At the HSEsol level, PtPdAgGa in P4mm, no. 99 shows a computed band-gap energy of 0.00 eV.
According to GW (G0W0@HSE06), C4H12Br4FeAs in F-43m, no. 216 (at 2 GPa) has a computed band-gap energy of 4.74 eV.
According to r2SCAN meta-GGA, AlC4O2F2 in P-1 has a computed band-gap energy of 0.00 eV.
According to DFT (PBEsol), Fe3Co4Pd in Pm, no. 6 (+1.5% biaxial strain in the (001) plane, other dimensions held) has a computed band-gap energy of 0.00 eV.
At the DFT (PBEsol) level, BaZnBiH in P3m1 shows a computed band-gap energy of 0.41 eV.
According to DFT (PBEsol), YS2 in P21/c, no. 14 (remark: doubtful: the gap is so narrow that the bands may be crossed or inverted) has a computed band-gap energy of 0.09 eV.
According to HSE06 hybrid DFT, BaSrMgGa2Sb4 in Cm (on the lattice of BaSrMgGa2As4) has a computed band-gap energy of 0.00 eV.
At the HSE06 hybrid DFT level, In2Ga3Al2P7 in R3m, no. 160 (-0.75% uniaxial strain along [1-100]) shows a computed band-gap energy of 1.77 eV.
At the vdW-DF3-opt1 level, TiSnPtSe6 in P3m1 (+2% uniaxial strain along [1-100], other dimensions held) shows a computed band-gap energy of 0.00 eV.
According to PBEsol+DMFT, Ni8Ga in I4/mmm, no. 139 has a computed band-gap energy of 0.00 eV.
At the HSE06+D3(BJ) level, SPF3 in Pnma shows a computed band-gap energy of 4.30 eV.
According to MS1, NbSn2PtS8 in P2/m has a computed band-gap energy of 0.00 eV.
At the TASK level, BaCuGa3 in I4mm, no. 107 (+2.4% biaxial strain in the (001) plane, other dimensions held) shows a computed band-gap energy of 0.00 eV.
According to DFT-LDA, Mg2NCl in R-3m has a computed band-gap energy of 2.41 eV.
According to r2SCAN meta-GGA, Cs3RbOI2 in Immm, no. 71 has a computed band-gap energy of 1.24 eV.
At the MGGAC level, Mn2Ga2Si in P-3m1 (-3% biaxial strain in the (0001) plane, other dimensions held) shows a computed band-gap energy of 0.00 eV.